With r2SCAN+rVV10, we obtain for Sr2Bi3 (Pnna) a reflectance (450 nm) of 39 %, a reflectance (550 nm) of 44 %, a reflectance (633 nm) of 49 % and a reflectance (650 nm) of 50 %.
Calculations on Sc3PdAg2 (P4/mmm) with DFT (r2SCAN) yield a reflectance (450 nm) of 31 %, a reflectance (550 nm) of 34 %, a reflectance (633 nm) of 50 % and a reflectance (650 nm) of 53 %.
With DFT (r2SCAN), we obtain for Sr3Ni2 (Cmmm) a reflectance (450 nm) of 51 %, a reflectance (550 nm) of 50 %, a reflectance (633 nm) of 48 % and a reflectance (650 nm) of 48 %.
With DFT (r2SCAN), we obtain for LaIrIn5 (P4/mmm) a reflectance (450 nm) of 55 %, a reflectance (550 nm) of 56 %, a reflectance (633 nm) of 58 % and a reflectance (650 nm) of 59 %.
With DFT (r2SCAN), we obtain for americium phosphide (AmP) (Fm-3m) a reflectance (450 nm) of 28 %, a reflectance (550 nm) of 28 %, a reflectance (633 nm) of 36 % and a reflectance (650 nm) of 37 %.
With DFT (r2SCAN), we obtain for MgAg3 (I4/mmm) a reflectance (450 nm) of 49 %, a reflectance (550 nm) of 92 %, a reflectance (633 nm) of 95 % and a reflectance (650 nm) of 95 %.
Calculations on BaPdPtAs2 (I4/mmm) with DFT (r2SCAN) yield a reflectance (450 nm) of 42 %, a reflectance (550 nm) of 43 %, a reflectance (633 nm) of 49 % and a reflectance (650 nm) of 49 %.
With DFT (r2SCAN), we obtain for Mo2Ni9Zn (P4/mmm) a reflectance (450 nm) of 66 %, a reflectance (550 nm) of 67 %, a reflectance (633 nm) of 67 % and a reflectance (650 nm) of 67 %.
Calculations on Mo3CoB3 (Cmcm) with DFT (r2SCAN) yield a reflectance (450 nm) of 50 %, a reflectance (550 nm) of 59 %, a reflectance (633 nm) of 62 % and a reflectance (650 nm) of 62 %.
With DFT (r2SCAN), we obtain for ScZrNi2Sb2 (I-42d) a reflectance (450 nm) of 46 %, a reflectance (550 nm) of 45 %, a reflectance (633 nm) of 42 % and a reflectance (650 nm) of 41 %.
With DFT (r2SCAN), we obtain for La6RuIr2Pt (R3) a reflectance (450 nm) of 49 %, a reflectance (550 nm) of 47 %, a reflectance (633 nm) of 47 % and a reflectance (650 nm) of 47 %.
Calculations on Y6Au2Se3S (C2/m) with DFT (r2SCAN) yield a reflectance (450 nm) of 29 %, a reflectance (550 nm) of 39 %, a reflectance (633 nm) of 44 % and a reflectance (650 nm) of 46 %.
Calculations on Zr4Mn7Ge6 (Im-3m) with DFT (r2SCAN) yield a reflectance (450 nm) of 46 %, a reflectance (550 nm) of 46 %, a reflectance (633 nm) of 51 % and a reflectance (650 nm) of 52 %.
Calculations on LiNi6Si6 (P6/mmm) with DFT (r2SCAN) yield a reflectance (450 nm) of 40 %, a reflectance (550 nm) of 45 %, a reflectance (633 nm) of 53 % and a reflectance (650 nm) of 56 %.
With DFT (r2SCAN), we obtain for TiPTe (Immm) a reflectance (450 nm) of 51 %, a reflectance (550 nm) of 47 %, a reflectance (633 nm) of 46 % and a reflectance (650 nm) of 46 %.
Calculations on RhIn6Sb2 (P-62m) with r2SCAN+rVV10 yield a reflectance (450 nm) of 65 %, a reflectance (550 nm) of 69 %, a reflectance (633 nm) of 70 % and a reflectance (650 nm) of 70 %.
Calculations on ordered In0.5Ga0.5 (P2_1/m) with DFT (r2SCAN) yield a reflectance (450 nm) of 85 %, a reflectance (550 nm) of 84 %, a reflectance (633 nm) of 84 % and a reflectance (650 nm) of 84 %.
With DFT (r2SCAN), we obtain for Ti4TaIr5 (P4/mmm) a reflectance (450 nm) of 58 %, a reflectance (550 nm) of 55 %, a reflectance (633 nm) of 53 % and a reflectance (650 nm) of 53 %.
With DFT (r2SCAN), we obtain for Pd3Zn (Pm-3m) a reflectance (450 nm) of 59 %, a reflectance (550 nm) of 63 %, a reflectance (633 nm) of 64 % and a reflectance (650 nm) of 63 %.
With DFT (r2SCAN), we obtain for VNiP2 (Pnma) a reflectance (450 nm) of 46 %, a reflectance (550 nm) of 48 %, a reflectance (633 nm) of 48 % and a reflectance (650 nm) of 48 %.
With DFT (r2SCAN), we obtain for SrNiRhAs2 (I-4m2) a reflectance (450 nm) of 36 %, a reflectance (550 nm) of 39 %, a reflectance (633 nm) of 48 % and a reflectance (650 nm) of 49 %.
Calculations on Ti8C3N4 (C2/m) with DFT (r2SCAN) yield a reflectance (450 nm) of 39 %, a reflectance (550 nm) of 48 %, a reflectance (633 nm) of 54 % and a reflectance (650 nm) of 55 %.
With DFT (r2SCAN), we obtain for Pd9AuAl2 (P4/mmm) a reflectance (450 nm) of 55 %, a reflectance (550 nm) of 62 %, a reflectance (633 nm) of 65 % and a reflectance (650 nm) of 65 %.
Calculations on Zr3Ru2Pd (P4/mmm) with DFT (r2SCAN) yield a reflectance (450 nm) of 46 %, a reflectance (550 nm) of 50 %, a reflectance (633 nm) of 54 % and a reflectance (650 nm) of 56 %.
With DFT (r2SCAN), we obtain for Mo5B3 (I4/mcm) a reflectance (450 nm) of 46 %, a reflectance (550 nm) of 53 %, a reflectance (633 nm) of 61 % and a reflectance (650 nm) of 63 %.
Calculations on LiCd3 (P6_3/mmc) with DFT (r2SCAN) yield a reflectance (450 nm) of 78 %, a reflectance (550 nm) of 83 %, a reflectance (633 nm) of 84 % and a reflectance (650 nm) of 84 %.
With DFT (r2SCAN), we obtain for Ba2Ag5In4 (Fmmm) a reflectance (450 nm) of 57 %, a reflectance (550 nm) of 62 %, a reflectance (633 nm) of 63 % and a reflectance (650 nm) of 64 %.
Calculations on Fe2Pt3Zn (P4/mmm) with DFT (r2SCAN) yield a reflectance (450 nm) of 55 %, a reflectance (550 nm) of 59 %, a reflectance (633 nm) of 59 % and a reflectance (650 nm) of 58 %.
With DFT (r2SCAN), we obtain for RhPd5Al6 (Cmmm) a reflectance (450 nm) of 22 %, a reflectance (550 nm) of 45 %, a reflectance (633 nm) of 77 % and a reflectance (650 nm) of 81 %.
Calculations on CaScAuSn (F-43m) with DFT (r2SCAN) yield a reflectance (450 nm) of 48 %, a reflectance (550 nm) of 49 %, a reflectance (633 nm) of 44 % and a reflectance (650 nm) of 44 %.
With DFT (r2SCAN), we obtain for SrMg2Sn2 (P4/nmm) a reflectance (450 nm) of 49 %, a reflectance (550 nm) of 55 %, a reflectance (633 nm) of 47 % and a reflectance (650 nm) of 46 %.
With DFT (r2SCAN), we obtain for Zr3Rh2Ga4 (P-6) a reflectance (450 nm) of 49 %, a reflectance (550 nm) of 55 %, a reflectance (633 nm) of 57 % and a reflectance (650 nm) of 57 %.